Computed values

DSH gives KScIn2Br6 [R3] a computed widest gap in the density of states around EF of 4.389 eV and a computed energy gap between occupied and unoccupied states of 4.389 eV. r2SCAN meta-GGA predicts that V₃W [Fm3̄m, cubic] has an average DOS within approximately ±0.4 eV of the Fermi level of 1.330 states/eV per atom. GAM gives In₃AlGa₂As₃Sb₃ [P31m, trigonal] a formation energy from the elements of -0.1 eV per atom. r2SCAN meta-GGA gives a neutral N monovacancy (V_N) (site 6 of 8) in ordered Sn₀.₅GeSi₁.₅N₄ [Pm, monoclinic] (28-atom supercell) (remark: doubtful) a total magnetization of the cell of 0.499 μ_B and a largest local magnetic moment (spin contribution) of 0.066 μ_B. HSE06 hybrid DFT predicts that Nb substituting for U (Nb_U) in Ba₂UCoO₆ [Fm3̄m, cubic] (1 in every 4 substituted) has a total magnetization of the cell of 9 μ_B and a largest local magnetic moment (spin contribution) of 2.662 μ_B. OFR2 gives In8GaSi [P1] an average DOS within approximately ±0.4 eV of the Fermi level of 0.440 states/eV per atom. HISS+SOC predicts that ordered In₀.₃₇₅Ga₀.₅Al₀.₁₂₅Sb [Pm, monoclinic] has a computed widest gap in the density of states around EF of 0.457 eV and a computed energy gap between occupied and unoccupied states of 0.457 eV. HSEsol gives Ta2Ni3Zn [P63/mmc] a computed band-gap energy of 0.0 eV. r2SCAN+SOC predicts that Pb substituting for Te (site 4 of 5) in In7Te10 [R32] (1 in 20) (remark: doubtful: it includes the strain energy of another functional's geometry) has a substitutional energy of 1.5 eV. WC predicts that the (110) surface of TaCo4Al5 [P4/mmm] (8.0 Å film) has an average DOS within approximately ±0.2 eV of the Fermi level of 0.705 states/eV per atom. HISS gives the (100) surface of CrSnO4 [I-4m2] (5.7 Å film) (remark: doubtful: this k-mesh is coarse for a metal) a conduction band minimum below the vacuum level of 5.7 eV. PET-OMat-S (machine-learned potential) gives Zn substituting for Ru (Zn_Ru) in orthorhombic RuB₂ (1 in every 8 substituted) a substitutional energy of 3.3 eV. MS1 predicts that Mg3SeS2 [Pm] has an electron band mass of 0.27 mₑ. r2SCAN+rVV10 predicts that a neutral Mo monovacancy (V_Mo) (next to 6 Mo and 2 Ti) in TiMo₈ [I4/mmm, tetragonal] (27-atom supercell) has an average DOS within approximately ±0.4 eV of the Fermi level of 0.673 states/eV per atom. r2SCAN+D3(BJ) gives a neutral F monovacancy (V_F) (site 2 of 2) in SnI₂O₆F₂ [P2₁, monoclinic] (44-site supercell, all Δμ = 0 relative to the elemental phases) an E_form of 4.6 eV. r2SCAN+rVV10 predicts that Sb substituting for S (Sb_S) in ordered BeS₀.₅Se₀.₅ [I4̄2d, tetragonal] (1 in every 8 substituted) (remark: doubtful) has a total magnetization of the cell of 0.333 μ_B and a largest local magnetic moment (spin contribution) of 0.094 μ_B. HSE06 hybrid DFT gives neutral Ag on the Pt site (Ag_Pt) (next to 12 Pt) in Pt₇Ag [Fm3̄m, cubic] (Pt-rich limit, 32-atom supercell) (remark: doubtful: it includes the strain energy of another functional's geometry) an E_form of 0.5 eV. r2SCAN meta-GGA gives the (111) face of Ir₃Rh [Pm3̄m, cubic] (film 8.8 angstroms in thickness) (remark: doubtful) an average DOS within approximately ±0.2 eV of the Fermi level of 1.099 states/eV per atom. DFT (PBEsol) gives a slab cut parallel to the (112̄0) plane of Ca₂LaAg₂Ge₂ (roughly 11 angstroms thick, using the ordered phase's crystallographic axes, outermost silver atoms replaced by lithium) a work function Φ of 3.0 eV. DFT-LDA predicts that Ti substituting for Ir (Ti_Ir) in D019 WIr₃ (1 in every 18 substituted) (remark: doubtful: it includes the strain energy of another functional's geometry) has a substitutional energy of -0.5 eV. HSE06 hybrid DFT predicts that a neutral Sn monovacancy (V_Sn) in Ba₂GaSnAs [P1̄, triclinic] (30-atom supercell) has a computed energy gap between occupied and unoccupied states of 0.000 eV. r2SCAN meta-GGA gives LaZnPO [P4/nmm, tetragonal] a formation energy from the elements of -2.1 eV per atom. WC gives the (110) face of Sc₂RuCo [Fm3̄m, cubic] (film 11.0 angstroms in thickness) an average DOS within approximately ±0.2 eV of the Fermi level of 0.862 states/eV per atom. MS0 gives a neutral Ta monovacancy (V_Ta) in TaCoSi [Pnma, orthorhombic] (24-site supercell, all Δμ = 0 relative to the elemental phases) (remark: doubtful: it includes the strain energy of another functional's geometry) an E_form of 3.8 eV. r2SCAN meta-GGA predicts that Nb5WMo4 [P4/mmm] has a formation energy from the elements of -0.1 eV per atom. HSE06 hybrid DFT predicts that LaAg₂Zn [R3̄m, rhombohedral] has an average DOS within approximately ±0.4 eV of the Fermi level of 0.552 states/eV per atom. optB88-vdW predicts that Sr₂ZnTe₂F₂ [P4̄m2, tetragonal] has a computed widest gap in the density of states around EF of 1.756 eV and a computed energy gap between occupied and unoccupied states of 1.756 eV. r2SCAN+D3(BJ)-ATM predicts that the (100) surface of Ti2C [Pnma] (14.9 Å film) has a work function Φ of 2.6 eV. r2SCAN+SOC predicts that neutral Ti on the Ta site (Ti_Ta) in TiTa₂Mo₅ [I4/mmm, tetragonal] (32-site supercell, all Δμ = 0 relative to the elemental phases) (remark: doubtful: it includes the strain energy of another functional's geometry) has an E_form of 0.3 eV. SevenNet-0 (machine-learned potential) gives SrCoSi [P4/nmm, tetragonal] (remark: doubtful: it relaxed to a cell whose proportions differ from the given one's by over 8%) a cell volume per atom of 22 A^3/atom. r2SCAN+D3(BJ)-ATM predicts that the (100) face of YPdAs [Pnma, orthorhombic] (film 3.5 angstroms in thickness) has a conduction band minimum below the vacuum level of 2.3 eV. PET-OMAD-S (machine-learned potential) predicts that In₁₀N₂As₅PSb₂ [Pm, monoclinic] has a cell volume per atom of 26 A^3/atom.